* Ga vacancy near the pseudomorphic Al₀.₅Ga₀.₅N/GaN(0001) interface, distance 1.6 Å into the Al₀.₅Ga₀.₅N from interface 1, Ga-face GaN(0001) against Al₀.₅Ga₀.₅N, site coordinated by 4 N: HSE06 (remark: one site in one model; a metastable level; the defect moves or rebonds away from this site; a broken-symmetry spin state; this method missed its lab check) transition level above valence band of GaN (+2/+1) 0.61 eV, transition level below conduction band of GaN (+2/+1) 2.60 eV, transition level above valence band of Al0.5Ga0.5N (+2/+1) 0.93 eV, transition level below conduction band of Al0.5Ga0.5N (+2/+1) 3.21 eV
* F on N's site with added H near the interface of Al2O3 on GaN(0001), interface 1 (Al₂O₃ on Ga-polar GaN(0001)), 6.2 Å into the GaN: TASK (remark: one site in one model; a metastable level in HSE06; its depth differs with its charge; the same calculation in HSE06 missed its lab check) transition level above valence band of GaN (+3/+2) 2.33 eV
* a Ga vacancy near the interface of SiO2 on GaN(1-100), 1.5 Å into the GaN from interface 2, at a site bonded to 4 N: r2SCAN (remark: one site in one model; the defect moves or rebonds away from this site; the same calculation in HSE06 missed its lab check) transition level above valence band of GaN (+3/+1) 0.13 eV, transition level above valence band of GaN (+1/0) 0.10 eV
* N vacancy with added OH near the interface of Si3N4 on the polar faces of GaN, interface 1 (Si₃N₄ on Ga-polar GaN(0001)), 1.4 Å into the GaN: r2SCAN (remark: one site in one model; a metastable level in HSE06; the passivant doesn't stay bonded at the defect; includes a wider rearrangement of the stack; the same calculation in HSE06 missed its lab check) transition level above valence band of GaN (+2/+1) 2.35 eV, transition level above valence band of GaN (+1/0) 0.15 eV
* an N vacancy with added F near the interface of pseudomorphic Al0.25Ga0.75N on GaN(0001), 1.6 Å into the Al0.25Ga0.75N from interface 2, the N face, (000-1), of GaN against Al0.25Ga0.75N: HISS (remark: one site in one model; the same calculation in HSE06 missed its lab check) transition level above valence band of GaN (+2/0) 3.01 eV
* O interstitial defect near the Al₂SiO₅–GaN(0001) interface, 3.1 Å into the amorphous Al2SiO5 from interface 2, the N face, (000-1), of GaN against Al2SiO5, bonded to 1 Al + 1 O at charge +1, bonded to 1 Al + 1 Si at charge -2: TASK (remark: one site in one model; a metastable level in HSE06; includes a wider rearrangement of the stack; the defect moves or rebonds away from this site; the same calculation in HSE06 missed its lab check) transition level above valence band of GaN (-1/-2) 0.81 eV
* oxygen vacancy near the HfO₂/GaN(0001) interface, interface 2, GaN (0001̄) (N face)/amorphous HfO₂, d = 3.9 Å into the HfO₂, site bonded to 4 Hf atoms: TASK (remark: one site in one model; a metastable level in HSE06; the same calculation in HSE06 missed its lab check) transition level above valence band of GaN (+1/0) 2.40 eV